Calculated properties

At the r²SCAN+rVV10 level, the Pd₅B₂ (100)/SrAg₅ (112̄1) interface shows an interfacial work of separation of 2.56 J/m2, a shortest interfacial contact distance of 2.71 angstrom and an interfacial contact potential of 0.773 eV. At the HSE06 + SOC level, Al₀.₁₂₅Ga₀.₈₇₅As/In₀.₁₈₇₅Ga₀.₈₁₂₅As₀.₂₅P₀.₇₅ on a (110) GaAs substrate shows a conduction band lineup (second layer measured from the first layer) of 0.0699 eV, a valence band lineup (first layer measured from the second layer) of 0.222 eV, a theoretical Eg(first layer) of 1.44 eV and a theoretical Eg(second layer) of 1.73 eV. According to r²SCAN+rVV10 with HSE06 band edges, an antimonene/InSe heterobilayer (remark: this method failed a lab check: barrier for holes) has a valence band lineup (bottom layer measured from the top layer) of -1.50 eV. According to r²SCAN+rVV10, the InGaAs₂ (112) [zincblende (110)]/RbBr (110) interface has an interfacial work of separation of 0.255 J/m2, a shortest interfacial contact distance of 2.69 angstrom and an interface dipole of 1.18 eV.